At the r2SCAN+rVV10 level, the etch step (*O)3SiF + HCl(g) + H2O(g) → (*O)2SiClF + *OH + H2O(g) (HCl breaking the Si-O back bond, with H2O as the proton's relay) on α-cristobalite SiO2(101) surface with 4.9 single silanols/nm² (computational cell spanning 1.63 nm² in the surface plane) (remark: not checked against measurements; a proton is already shared or passed in the adsorbed state) shows a pre-reaction coadsorption energy of the two molecules (negative values indicate binding) of -1.41 eV.